First-principles data

- gaseous ZrC20H40O5 in the saturated vapor over solid Zr2(thd)2(OiPr)6, molecular crystal, space group P-1, 1 formula unit per primitive cell, an ordered model of a disordered crystal: r²SCAN+rVV10//rev-vdW-DF2 (remark: the same calculation in rev-vdW-DF2 missed its lab check on differences between like compounds; melting and decomposition are ignored; a very soft mode may overstate the entropy and pressure) vapour-phase mole fraction at the temperature where the vapour pressure reaches 1 Torr 0.76
- gaseous WBr4S in the saturated vapor over solid W2Br8S2, molecular crystal, sp. gr. P21/c, Z(primitive) = 2: rev-vdW-DF2 (remark: this method missed its lab check on differences between like compounds; melting and decomposition are ignored; the crystal's vibrations may need more k-points; this functional's sublimation energies depend on the pseudopotentials) vapour-phase mole fraction at the temperature where the vapour pressure reaches 1 Torr 1
- gaseous GaC6H16NO in the saturated vapor over solid Ga2(dmae)2(Me)4, molecular crystal, space group Pna21, hypothetical packing copied from the In analogue: r²SCAN-D4//rev-vdW-DF2 (remark: the same calculation in rev-vdW-DF2 missed its lab check on differences between like compounds; melting and decomposition are ignored; this method overstates metal-organics' vapor pressures, on average over tenfold) vapour-phase mole fraction at the temperature where the vapour pressure reaches 1 Torr 0.043
- gaseous GaCl2H in the saturated vapor over solid Ga2Cl4H2, molecular crystal, sp. gr. C2/c, Z(primitive) = 2: PBE0-D4//rev-vdW-DF2 (remark: the same calculation in rev-vdW-DF2 missed its lab check on differences between like compounds; melting and decomposition are ignored; a very soft mode may overstate the entropy and pressure) vapour-phase mole fraction at the temperature where the vapour pressure reaches 1 Torr 0.020
- gaseous AlC8ClH19N in the saturated vapor over solid Al2(NEt2)2(tBu)2Cl2, hypothetical P-1 molecular crystal with the packing of its Ga counterpart, primitive cell with Z = 1: r²SCAN+rVV10//rev-vdW-DF2 (remark: the same calculation in rev-vdW-DF2 missed its lab check on differences between like compounds; melting and decomposition are ignored) vapour-phase mole fraction at the temperature where the vapour pressure reaches 1 Torr 1e-05
- gaseous TaI5 in the saturated vapor over solid Ta2I10, molecular crystal, space group P-1, 1 formula unit per primitive cell, hypothetical packing copied from the Nb analogue: r²SCAN+rVV10//rev-vdW-DF2 (remark: the same calculation in rev-vdW-DF2 missed its lab check on differences between like compounds; melting and decomposition are ignored; the crystal's vibrations may need more k-points) vapour-phase mole fraction at the temperature where the vapour pressure reaches 1 Torr 1
- gaseous Zn2(S2CNEt2)2(Et)2 in the saturated vapor over solid Zn2(S2CNEt2)2(Et)2, molecular crystal, space group P21/c, 2 formula units per primitive cell: PBE0-D4//rev-vdW-DF2 (remark: the same calculation in rev-vdW-DF2 missed its lab check on differences between like compounds; melting and decomposition are ignored; this method overstates metal-organics' vapor pressures, on average over tenfold) vapour-phase mole fraction at the temperature where the vapour pressure reaches 1 Torr 0.00076
- gaseous Al2I6 in the saturated vapor over solid Al2I6, molecular crystal, sp. gr. P21/c, Z(primitive) = 2: r²SCAN+rVV10//rev-vdW-DF2 (remark: the same calculation in rev-vdW-DF2 missed its lab check on differences between like compounds; melting and decomposition are ignored; a very soft mode may overstate the entropy and pressure) vapour-phase mole fraction at the temperature where the vapour pressure reaches 1 Torr 0.98
- gaseous In3(C2H6Sb)3(Me)6 in the saturated vapor over solid In3(C2H6Sb)3(Me)6 (C2H6Sb has SMILES [CH3][Sb-][CH3]), molecular crystal, sp. gr. P21/c, Z(primitive) = 4: r²SCAN+rVV10//rev-vdW-DF2 (remark: the same calculation in rev-vdW-DF2 missed its lab check on differences between like compounds; melting and decomposition are ignored; a very soft mode may overstate the entropy and pressure) vapour-phase mole fraction at the temperature where the vapour pressure reaches 1 Torr 1
- gaseous Hf2Cl8 in the saturated vapor over solid HfCl4, chain structure, space group P2/c, 2 formula units per primitive cell: rev-vdW-DF2 (remark: this method missed its lab check on differences between like compounds; melting and decomposition are ignored; this functional's sublimation energies depend on the pseudopotentials) vapour-phase mole fraction at the temperature where the vapour pressure reaches 1 Torr 2.5e-06
- gaseous HfC8H24N4 in the saturated vapor over solid Hf2(NMe2)8, molecular crystal, sp. gr. C2/c, Z(primitive) = 2: rev-vdW-DF2 (remark: this method missed its lab check on differences between like compounds; melting and decomposition are ignored; this method overstates metal-organics' vapor pressures, on average over tenfold; a very soft mode may overstate the entropy and pressure; this functional's sublimation energies depend on the pseudopotentials) vapour-phase mole fraction at the temperature where the vapour pressure reaches 1 Torr 1
- gaseous Al2Br6 in the saturated vapor over solid Al2Br6, molecular crystal, sp. gr. P21/c, Z(primitive) = 2: PBE0-D4//rev-vdW-DF2 (remark: the same calculation in rev-vdW-DF2 missed its lab check on differences between like compounds; melting and decomposition are ignored; a very soft mode may overstate the entropy and pressure) vapour-phase mole fraction at the temperature where the vapour pressure reaches 1 Torr 1
- gaseous Zn2Cl4 in the saturated vapor over solid ZnCl2, framework structure, space group Pna21, 4 formula units per primitive cell: r²SCAN+rVV10//rev-vdW-DF2 (remark: the same calculation in rev-vdW-DF2 missed its lab check on differences between like compounds; melting and decomposition are ignored) vapour-phase mole fraction at the temperature where the vapour pressure reaches 1 Torr 0.015
- gaseous GaBr3 in the saturated vapor over solid Ga2Br6, molecular crystal, sp. gr. P21/c, Z(primitive) = 2: rev-vdW-DF2 (remark: this method missed its lab check on differences between like compounds; melting and decomposition are ignored; a very soft mode may overstate the entropy and pressure; this functional's sublimation energies depend on the pseudopotentials) vapour-phase mole fraction at the temperature where the vapour pressure reaches 1 Torr 0.34
- gaseous RuC4O4 in the saturated vapor over solid Ru3(CO)12, molecular crystal, sp. gr. P21/c, Z(primitive) = 4: PBE0-D4//rev-vdW-DF2 (remark: the same calculation in rev-vdW-DF2 missed its lab check on differences between like compounds; melting and decomposition are ignored; this method overstates metal-organics' vapor pressures, on average over tenfold) vapour-phase mole fraction at the temperature where the vapour pressure reaches 1 Torr 5.1e-11
- gaseous AlCl3 in the saturated vapor over solid AlCl3, layered solid with C2/m symmetry and 2 formula units per primitive unit cell: rev-vdW-DF2 (remark: this method missed its lab check on differences between like compounds; melting and decomposition are ignored; this functional's sublimation energies depend on the pseudopotentials) vapour-phase mole fraction at the temperature where the vapour pressure reaches 1 Torr 0.0067
- gaseous CuC10H21N2 in the saturated vapor over solid Cu2(C10H21N2)2 (C10H21N2 has SMILES CCC(C)N=C(C)[N-]C(C)CC), molecular crystal, space group C2/c, 2 formula units per primitive cell, an ordered model of a disordered crystal: rev-vdW-DF2 (remark: this method missed its lab check on differences between like compounds; melting and decomposition are ignored; this method overstates metal-organics' vapor pressures, on average over tenfold; the crystal's structure is less sure, from a coarse mesh; a very soft mode may overstate the entropy and pressure; this functional's sublimation energies depend on the pseudopotentials) vapour-phase mole fraction at the temperature where the vapour pressure reaches 1 Torr 2.2e-17
- gaseous Rh2(C11H19N2)4 in the saturated vapor over solid Rh2(C11H19N2)4 (C11H19N2 has SMILES CC(C)(C)c1cc(C(C)(C)C)[n-]n1), molecular crystal, sp. gr. C2/c, Z(primitive) = 2: PBE0-D4//rev-vdW-DF2 (remark: the same calculation in rev-vdW-DF2 missed its lab check on differences between like compounds; melting and decomposition are ignored; this method overstates metal-organics' vapor pressures, on average over tenfold) vapour-phase mole fraction at the temperature where the vapour pressure reaches 1 Torr 1
- gaseous In2(C2H6NO)2(Me)4 in the saturated vapor over solid In2(C2H6NO)2(Me)4 (C2H6NO has SMILES CN(C)[O-]), hypothetical P21/c molecular crystal with 2 formula units in the primitive cell, packing taken from the Ga analog: r²SCAN-D4//rev-vdW-DF2 (remark: the same calculation in rev-vdW-DF2 missed its lab check on differences between like compounds; melting and decomposition are ignored; this method overstates metal-organics' vapor pressures, on average over tenfold; the real compound may be bridged, and far less volatile) vapour-phase mole fraction at the temperature where the vapour pressure reaches 1 Torr 1
- gaseous AlC6H16NO in the saturated vapor over solid Al2(dmae)2(Me)4, molecular crystal, space group Pccn, 4 formula units per primitive cell, hypothetical packing copied from the In analogue: rev-vdW-DF2 (remark: this method missed its lab check on differences between like compounds; melting and decomposition are ignored; this method overstates metal-organics' vapor pressures, on average over tenfold; this functional's sublimation energies depend on the pseudopotentials) vapour-phase mole fraction at the temperature where the vapour pressure reaches 1 Torr 0.010
- gaseous Zn2(C7H16NO)2(Et)2 in the saturated vapor over solid Zn2(C7H16NO)2(Et)2 (C7H16NO has SMILES CN(C)CCC(C)(C)[O-]), molecular crystal, sp. gr. P21/c, Z(primitive) = 2: r²SCAN-D4//rev-vdW-DF2 (remark: the same calculation in rev-vdW-DF2 missed its lab check on differences between like compounds; melting and decomposition are ignored; this method overstates metal-organics' vapor pressures, on average over tenfold) vapour-phase mole fraction at the temperature where the vapour pressure reaches 1 Torr 1
- gaseous Sn(Me)3(OH) in the saturated vapor over solid Sn(Me)3(OH), chain structure, space group P21, an ordered model of a disordered crystal: rev-vdW-DF2 (remark: this method missed its lab check on differences between like compounds; melting and decomposition are ignored; this method overstates metal-organics' vapor pressures, on average over tenfold; this functional's sublimation energies depend on the pseudopotentials) vapour-phase mole fraction at the temperature where the vapour pressure reaches 1 Torr 1
- gaseous Mo2F8O2 in the saturated vapor over solid MoOF4, chain compound of P21/c symmetry, 8 formula units per primitive unit cell: r²SCAN-D4//rev-vdW-DF2 (remark: the same calculation in rev-vdW-DF2 missed its lab check on differences between like compounds; melting and decomposition are ignored) vapour-phase mole fraction at the temperature where the vapour pressure reaches 1 Torr 0.041
- gaseous Hf2I8 in the saturated vapor over solid HfI4, chain structure, space group C2/c, 4 formula units per primitive cell: r²SCAN-D4//rev-vdW-DF2 (remark: the same calculation in rev-vdW-DF2 missed its lab check on differences between like compounds; melting and decomposition are ignored; the crystal's vibrations may need more k-points) vapour-phase mole fraction at the temperature where the vapour pressure reaches 1 Torr 1.9e-09
- gaseous CuC14H25N2O in the saturated vapor over solid Cu2(C14H25N2O)2 (C14H25N2O has SMILES COC(=NC1CCCCC1)[N-]C1CCCCC1), molecular crystal, sp. gr. P21/c, Z(primitive) = 2: rev-vdW-DF2 (remark: this method missed its lab check on differences between like compounds; melting and decomposition are ignored; this method overstates metal-organics' vapor pressures, on average over tenfold; a very soft mode may overstate the entropy and pressure; this functional's sublimation energies depend on the pseudopotentials) vapour-phase mole fraction at the temperature where the vapour pressure reaches 1 Torr 1.5e-16
- gaseous Mo2Cl10 in the saturated vapor over solid Mo2Cl10, molecular crystal, sp. gr. C2/m, Z(primitive) = 3: r²SCAN-D4//rev-vdW-DF2 (remark: the same calculation in rev-vdW-DF2 missed its lab check on differences between like compounds; melting and decomposition are ignored; the crystal's vibrations may need more k-points; the crystal's electronic state is unsure) vapour-phase mole fraction at the temperature where the vapour pressure reaches 1 Torr 0.00014
- gaseous SnF2 in the saturated vapor over solid Sn2F4, molecules joined by long bonds, space group C2/c, 4 formula units per primitive cell: PBE0-D4//rev-vdW-DF2 (remark: the same calculation in rev-vdW-DF2 missed its lab check on differences between like compounds; melting and decomposition are ignored) vapour-phase mole fraction at the temperature where the vapour pressure reaches 1 Torr 0.53
- gaseous NbF5 in the saturated vapor over solid Nb4F20, 1 formula unit per primitive cell of the C2/m molecular crystal: r²SCAN-D4//rev-vdW-DF2 (remark: the same calculation in rev-vdW-DF2 missed its lab check on differences between like compounds; melting and decomposition are ignored) vapour-phase mole fraction at the temperature where the vapour pressure reaches 1 Torr 0.058
- gaseous Cu4(C3F5O2)4 in the saturated vapor over solid Cu4(C3F5O2)4 (C3F5O2 has SMILES O=C([O-])C(F)(F)C(F)(F)F), molecular crystal, SG P-1, 2 f.u./primitive cell, disordered structure treated as ordered: PBE0-D4//rev-vdW-DF2 (remark: the same calculation in rev-vdW-DF2 missed its lab check on differences between like compounds; melting and decomposition are ignored; this method overstates metal-organics' vapor pressures, on average over tenfold; the crystal's bond lengths may be wrong, to judge by measurements; a very soft mode may overstate the entropy and pressure) vapour-phase mole fraction at the temperature where the vapour pressure reaches 1 Torr 1
- gaseous GaC12H25N2 in the saturated vapor over solid Ga2(C8H15N2)2(Et)4 (C8H15N2 has SMILES CCC(C)N=C1CCC[N-]1), hypothetical P21/c molecular crystal with 2 formula units in the primitive cell, packing taken from the Al analog: r²SCAN-D4//rev-vdW-DF2 (remark: the same calculation in rev-vdW-DF2 missed its lab check on differences between like compounds; melting and decomposition are ignored; this method overstates metal-organics' vapor pressures, on average over tenfold) vapour-phase mole fraction at the temperature where the vapour pressure reaches 1 Torr 1
- gaseous Zn2(S2CNEt2)4 in the saturated vapor over solid Zn2(S2CNEt2)4, molecular crystal, space group P21/c, 2 formula units per primitive cell: rev-vdW-DF2 (remark: this method missed its lab check on differences between like compounds; melting and decomposition are ignored; this method overstates metal-organics' vapor pressures, on average over tenfold; this functional's sublimation energies depend on the pseudopotentials) vapour-phase mole fraction at the temperature where the vapour pressure reaches 1 Torr 2.1e-06
- gaseous Cu2C4H6O4 in the saturated vapor over solid Cu(OAc), chain compound of P21/m symmetry, 4 formula units per primitive unit cell: r²SCAN-D4//rev-vdW-DF2 (remark: the same calculation in rev-vdW-DF2 missed its lab check on differences between like compounds; melting and decomposition are ignored; this method overstates metal-organics' vapor pressures, on average over tenfold; a free molecule has an imaginary mode) vapour-phase mole fraction at the temperature where the vapour pressure reaches 1 Torr 1